First-principles data

formula, method, elastic constant C33 [GPa], elastic constant C44 [GPa], Poisson's ratio (Hill average), longitudinal speed of sound in a polycrystal [km/s], transverse speed of sound in a polycrystal [km/s], elastic Debye temperature [K]
langasite-type Sr3Ga3Si2TaO14, DFT-PBEsol, 193.9, 50.76, 0.299, 5.633, 3.018, 425.8